Calculated properties

[AM05+SOC] CeCoSi2 (space group Cmcm, orthorhombic): net magnetic moment μ = 0.11 Bohr magnetons per atom
[HSE12s] VZr2Se2S4 (space group C2/m, monoclinic): net magnetic moment μ = 0.11 Bohr magnetons per atom
[HSE] BaRhAsO6 (space group P312, trigonal), in the unit cell of BaRhSbO6: net magnetic moment μ = 0.22 Bohr magnetons per atom
[PBEsol+SOC] BaCe2Se3 (space group P-3m1, trigonal): net magnetic moment μ = 0.29 Bohr magnetons per atom
[LDA] BaCrF6 (space group R-3m, rhombohedral), ε_biax = +0.5% in the (0001) plane: net magnetic moment μ = 0.25 Bohr magnetons per atom
[r2SCAN+rVV10] MnSeF (space group P3m1): net magnetic moment μ = 1.33 Bohr magnetons per atom
[vdW-DF] Sc3VO4Br4 (space group Fmm2, orthorhombic), at p = 1.5 GPa: net magnetic moment μ = 0.17 Bohr magnetons per atom
[r2SCAN+rVV10] VAg3 (space group Pm-3m, cubic), in the unit cell of VPd3: net magnetic moment μ = 0.90 Bohr magnetons per atom